Compound; Symmetry; Case; Functional; Remark; Nearest-neighbor Bi-Zn distance (charge state -1) [Å]; off-center distance of the Bi dopant, charge state -1 [Å]
ordered ZnSe₀.₂₅S₀.₇₅; P4̄3m; Bi(Se), alloy with ordered site occupancies; HSE06; this charge state isn't settled; 2.52; 0.01